DFT results

Within rev-vdW-DF2, an ordered monolayer of the phosphonic acid C11H25O4P (R-PO(OH)2 → RPO3H* + H*, R = 11-hydroxyundecyl, H* on a surface anion) on pristine anatase TiO2(101) (coverage 5.17 molecules nm⁻², 2 per surface cell) (remark: this kind of calculation missed its lab check; such changes were mostly too negative; protons moved, so the layer isn't quite the equation's product) is found to have a WF shift vs. uncoated substrate (flat-band vacuum-level step) of -0.81 eV.
An ordered monolayer of the amine C12H27N (R-NH2 → RNH2*, R = dodecyl) on (0001) face of bare ruthenium (coverage 4.54 molecules nm⁻², 2 per surface cell) was studied in optB88-vdW on rev-vdW-DF2 geometries (remark: this kind of calculation missed its lab check; such changes were mostly too negative; noisy by about 0.05 eV), where its coating-induced work function change equals -2.85 eV.
An ordered monolayer of the thiol C10H5F17S (R-SH → RS* + H*, R = 1H,1H,2H,2H-perfluorodecyl, H* on a surface anion) on bare wurtzite ZnO(10-10) (coverage 1.99 molecules nm⁻², 1 per surface cell) was studied in BEEF-vdW on rev-vdW-DF2 geometries (remark: this kind of calculation missed its lab check; such changes were mostly too negative), where its WF shift vs. uncoated substrate (flat-band vacuum-level step) equals -0.27 eV.
Within r2SCAN+rVV10 on rev-vdW-DF2 geometries, an ordered monolayer of the amine C8H19N (R-NH2 → RNH2*, R = octyl) on bare (001)-oriented monoclinic HfO2 surface (coverage 3.79 molecules nm⁻², 1 per surface cell) (remark: this kind of calculation missed its lab check; such changes were mostly too negative) is found to have a WF shift vs. uncoated substrate (flat-band vacuum-level step) of -2.53 eV.
An ordered monolayer of the phosphonic acid C18H39O3P (R-PO(OH)2 → RPO3H* + ½ H2, R = octadecyl) on (111) face of bare copper (coverage 3.64 molecules nm⁻², 1 per surface cell) was studied in BEEF-vdW on rev-vdW-DF2 geometries (remark: this kind of calculation missed its lab check; such changes were mostly too negative), where its coating-induced work function change equals -0.80 eV.
An ordered monolayer of the carboxylic acid C11H5F17O2 (R-COOH → RCOO* + H*, R = 1H,1H,2H,2H-perfluorodecyl, H* on a surface anion) on pristine Cu2O(111) (coverage 3.23 molecules nm⁻², 1 per surface cell) was studied in BEEF-vdW on rev-vdW-DF2 geometries (remark: this kind of calculation missed its lab check; such changes were mostly too negative; a non-stoichiometric surface may be more stable; includes a rearrangement of the surface), where its WF shift vs. uncoated substrate (flat-band vacuum-level step) equals 0.64 eV.
An ordered monolayer of the carboxylic acid C11H5F17O2 (R-COOH → RCOO* + H*, R = 1H,1H,2H,2H-perfluorodecyl, H* on a surface anion) on clean alpha-Al2O3 (0001) (coverage 3.41 molecules nm⁻², 2 per surface cell) was studied in rev-vdW-DF2 (remark: this kind of calculation missed its lab check; such changes were mostly too negative; includes a rearrangement of the surface), where its WF shift vs. uncoated substrate (flat-band vacuum-level step) equals 0.63 eV.
Within optB88-vdW on rev-vdW-DF2 geometries, an ordered monolayer of the carboxylic acid C19H38O2 (R-COOH → RCOO* + ½ H2, R = octadecyl) on (110) face of bare molybdenum (coverage 4.77 molecules nm⁻², 1 per surface cell) (remark: this kind of calculation missed its lab check; such changes were mostly too negative; noisy by about 0.05 eV; a carboxylate has bent over, and binds through its carbon too) is found to have a coating-induced work function change of -0.83 eV.
An ordered monolayer of the carboxylic acid C12H24O3 (R-COOH → RCOO* + ½ H2, R = 11-hydroxyundecyl) on bare W(110) (3.54 molecules per nm², 1 per cell) was studied in r2SCAN+rVV10 on rev-vdW-DF2 geometries (remark: this kind of calculation missed its lab check; such changes were mostly too negative; a carboxylate has bent over, and binds through its carbon too), where its coating-induced work function change equals -1.85 eV.
Within BEEF-vdW on rev-vdW-DF2 geometries, an ordered monolayer of the silanetriol C11H26O4Si (O-H* + R-Si(OH)3 → O-Si(OH)2R* + H2O, R = 11-hydroxyundecyl) on β-Si3N4(0001) with 6.0 OH and 6.0 NH per nm² (2 molecules per nm², 1 per cell) (remark: this kind of calculation missed its lab check; such changes were mostly too negative; the silanes aren't cross-linked) is found to have a WF shift vs. uncoated substrate (flat-band vacuum-level step) of -0.78 eV.
An ordered monolayer of the amine C8H19N (R-NH2 → RNH2*, R = octyl) on (0001) face of bare cobalt (coverage 5.44 molecules nm⁻², 2 per surface cell) was studied in rev-vdW-DF2 (remark: this kind of calculation missed its lab check; such changes were mostly too negative), where its coating-induced work function change equals -3.20 eV.
Within optB88-vdW on rev-vdW-DF2 geometries, an ordered monolayer of the aminosilane C16H21NSi (O-H* + R-SiMe2(NMe2) → O-SiMe2R* + HNMe2, R = biphenyl-4-yl) on α-cristobalite SiO2(101) surface with 4.9 single silanol groups per nm² (coverage 2.45 molecules nm⁻², 2 per surface cell) (remark: this kind of calculation missed its lab check; such changes were mostly too negative) is found to have a WF shift vs. uncoated substrate (flat-band vacuum-level step) of -0.69 eV.
An ordered monolayer of the phosphonic acid C12H27O3P (R-PO(OH)2 → RPO3* + H2, R = dodecyl) on (110) face of bare tantalum (coverage 5.21 molecules nm⁻², 2 per surface cell) was studied in optB88-vdW on rev-vdW-DF2 geometries (remark: this kind of calculation missed its lab check; such changes were mostly too negative; noisy by about 0.05 eV), where its coating-induced work function change equals -2.89 eV.
Within r2SCAN+rVV10 on rev-vdW-DF2 geometries, an ordered monolayer of the phosphonic acid C2H7O3P (R-PO(OH)2 → RPO3H* + ½ H2, R = ethyl) on pristine TiN(100) (coverage 3.74 molecules nm⁻², 1 per surface cell) (remark: this kind of calculation missed its lab check; such changes were mostly too negative) is found to have a coating-induced work function change of 0.49 eV.
An ordered monolayer of the alkene C14H12 (Si-H* + R-CH=CH2 → Si-CH2CH2R*, R = biphenyl-4-yl) on Si(111), with one H on each top Si atom (3.91 molecules per nm², 2 per cell) was studied in optB88-vdW on rev-vdW-DF2 geometries (remark: this kind of calculation missed its lab check; such changes were mostly too negative), where its WF shift vs. uncoated substrate (flat-band vacuum-level step) equals -0.46 eV.